ωB97M-V//ωB97X-D3(BJ) gives gaseous Ti(OMe)4(AsH3) (name: (arsine)tetramethoxotitanium) a Ti 3d contribution to the orbital occupied by the extra electron in the fragmented anion of 82 %, an O 2p contribution to the orbital occupied by the extra electron in the fragmented anion of 8 %, a contribution from outside the free atoms' occupied shells to the added electron's orbital in the fragmented anion of 8 % and an RMS radius of the excess-electron orbital in the fragmented anion of 1.2 angstrom.
r2SCAN on r2SCAN+rVV10 geometries gives a Cl atom (bonded to Cl) of intact adsorbed Cl2 on surface-hydroxylated m-HfO$_{2}$(001) (7.6 OH_br/nm²) (coverage 0.95 per nm²) (remark: less sure, as electrons probably drifted into a level that the hole pulls down) a net Bader charge of the core-ionized chlorine atom, core-hole charge included of 0.32 e and a core-hole-induced increase in the adsorbate's Bader electron count (overestimates CT) of 0.46.
r2SCAN + transition-state theory with r2SCAN vibrations gives the Si surface vacancy on C11b MoSi$_{2}$(110) with Mo/Si termination (ideal cut) (remark: this method missed its lab check on pure metals' adatoms; this ideal face wouldn't be stable in equilibrium) a log10 of the defect diffusivity perpendicular to [-110] in cm²/s at 300 °C of -8.4.
DD-PBE0 on HSE06 geometries predicts that the Zr–Ge complex (Zr$_{Si}$–Ge$_{Si}$) in α-quartz silica (charge -1, spin 1/2, about C1 symmetry, nucleus: O with 1 Si at 1.59 Å and 1 Ge at 1.83 Å, 1.83 Å from the atom with the most spin) (remark: a lower, rearranged state exists) has an isotropic ¹⁷O HFCC of -145 MHz, an A$_{dip}$(¹⁷O) (A∥ = A$_{iso}$ + 2A_dip) of -20.0 MHz, a C$_{Q}$(¹⁷O) of -4.68 MHz and a local spin population from Voronoi analysis of 0.129 electrons.
r2SCAN ΔSCF on r2SCAN+rVV10 geometries gives a surface Ga atom (bonded to 3 As, and to Cl and Zr of the adsorbate; 0.6 Å below the adsorbate-free surface's top heavy atom) beside intact adsorbed ZrCl4 on bare GaAs(110) (coverage 0.74 per nm²) (remark: its lab check passed, but had no case like this; its calibration, in a metal, may not carry over) a Ga 2p3/2 core ionization energy (relative to the vacuum level of the surface with no adsorbate, calibrated using one experimental peak) of 1122.11 eV.
RPBE predicts that a single Pt adatom on Zn(0001) (remark: the same calculation in r2SCAN+rVV10 missed its lab check on metal adatoms; the adatom is metastable, as it's lower once it enters or rearranges the surface) has an adatom binding energy relative to the free atom (negative = bound) of -4.147 eV.
r²SCAN predicts that an In atom (with a share of the trapped electrons; neighbours O at 2.13 and 2.21 Å; nearest metal Ga at 3.15 Å; 2.82 Å from the defect) at interstitial H (charge -1; as a hydroxyl; nearest metals Ga at 2.4 Å, In at 2.7 Å, In at 2.8 Å, Ga at 3.0 Å and Ga at 3.1 Å) in amorphous In-Ga oxide (In:Ga = 1:1) (remark: a learned potential made the glass; it may ionize in a larger cell; metals trap two of the electrons, and in HSE06 such forms are almost never as stable as charge +1) has a sphere-projected s population difference for the same atom (defective minus defect-free) of 0.35.
HSE gives an As dangling bond (backed by two Ga) with added SH near the interface of Al2O3 on As-terminated GaAs(001) (0.7 Å into the GaAs from interface 1, the upper As-terminated (001) face of GaAs against Al2O3) (remark: one site in one model; the site was built around H, so may be tight; a lower structure may be missing; not checked against measurements) an E$_{b}$ (positive if bound) relative to an isolated SH radical at fixed charge +1 of 0.79 eV.
GGA-PBEsol predicts that polar orthorhombic (Pca21) Hf0.5Zr0.5O2 with Be on 3.12% of the cation sites and compensating vacancies on 1.56% of the O sites ((001) film at 0% biaxial strain, one quasi-random Zr16Hf15BeO63 cell, uniform polarization reversal with oxygen crossing the cation planes, through Pbcm) (remark: not checked against measurements) has a ferroelectric switching energy barrier of 147.2 meV per formula unit, an energy difference between the reversed and initial states at fixed dopant positions of 0.8 meV per formula unit and a spontaneous polarisation along c, taken as half the switched charge of 71.0 μC/cm².
harmonic transition-state theory on RPBE//rev-vdW-DF2 gives the reaction SiH3CH3* → CH3* + SiH3* on Si-terminated MnP-type RhSi(011) (axes b < a < c) precovered with 8.8 Cl per nm² (1.58 nm² cell) (remark: a pose with a barely broken bond is lower; an adsorbed state may be short-lived; the saddle has no imaginary mode on a rigid slab; the reactant is unbound in this method, so this means little) a base-10 logarithm of the forward reaction rate constant in s⁻¹ at 200 °C of -11.7, a base-10 logarithm of the forward reaction rate constant in s⁻¹ at 300 °C of -8.0 and a base-10 logarithm of the forward reaction rate constant in s⁻¹ at 400 °C of -5.4.
r²SCAN predicts that cleavage on the (101) plane of ZrAl3 (I4/mmm) (D023 structure, cut between atomic planes 0.49 Å apart, with Al outermost on both sides) has an areal density of broken bonds of 51.0 per nm² and a constrained (uniaxial-strain) modulus M normal to the plane of 227 GPa.
r2SCAN+rVV10 gives Zn-Hf co-doped wurtzite GaN with 8.33% Zn and 8.33% Hf on the cation sites ((0001) film at +2% biaxial strain, one quasi-random Ga40Zn4Hf4N48 cell, lowest unconstrained path found for polarization reversal in 48 formula units) a saddle-point volume per cation site of 24.26 Å3, a c/a ratio at the transition state of 1.581 and a calculated band gap E$_{g}$ (at the transition state) of 1.76 eV.
RPBE//r2SCAN+rVV10 gives the removal of one surface atom as ZrCl(g) on initially bare ZrN(100), after adsorbing 4.8 Cl per nm² (0.84 nm² cell) (remark: not checked against measurements; an upper bound) an energy cost of removal at the easiest site found, with any ligands abstracted from the surface of 7.02 eV.
harmonic transition-state theory on optB88-vdW//rev-vdW-DF2 gives the reaction [CH3][N]1[SiH]2[N]([CH3])[C]12[CH3]* → [CH3][N]1[Si]2[N]([CH3])[C]12[CH3]* + H* on Co(0001) (remark: the same calculation in rev-vdW-DF2 missed its lab check on barriers; it probably has a faster way to split) a log10 of the backward rate constant in site⁻¹ s⁻¹ at 300 °C and unit coverages of 10.9 and a common logarithm of the reaction probability per molecule striking the surface from the gas at 300 °C of 0.0.
GGA-PBEsol predicts that the band of the in-plane vibration of H bonded to three Rh (the lower in wavenumber of 2 such; one mode per cell) at the reacting site before the step Cl* + H* → HCl (earlier: HCl dissociates at a bond to H) on bare Rh(111) (1.0 nm² cell) (remark: not checked against measurements) has an out-of-plane IR intensity per cell of 0.0 km/mol.
HSE predicts that the vacancy–B complex (Va$_{Si}$–B$_{Si}$) in zinc blende silicon carbide (3C polytype, charge -1, spin 1, about Cs symmetry) (remark: the ground state is unsure; may be spin-contaminated) has a net spin magnetization summed over all B sites of 0.01 electrons, a net spin magnetization summed over all C sites of 1.91 electrons and a net spin magnetization summed over all Si sites of 0.08 electrons.